RbAuS₂ (P4/mbm)
functional: r²SCAN+rVV10
E_form: -0.70 eV per atom

K₂VIO₇ (P-1)
functional: r²SCAN+U
E_form: -1.57 eV per atom

FeNi₃P₂ (Pn-3m)
functional: r2SCAN meta-GGA
magnetization M: 0.00 Bohr magnetons per atom

BaBeSi2O6 (P1)
functional: r2SCAN meta-GGA
E_form: -3.11 eV per atom

Na5Co2F12 (P-1)
functional: r²SCAN+U
volume: 12.4 Å^3/atom

Na₂ZnH₄ (P2₁/m)
functional: r2SCAN meta-GGA
magnetization M: 0.00 Bohr magnetons per atom

TbFeH3 (Pm-3m), no spin
functional: DFT (PBE)
mass density: 8.33 g/cc
DOS(E_F): 0.49 per eV per atom

Ta₂WB₂ (Cmmm)
functional: DFT (PBE)
volume: 12.3 Å^3/atom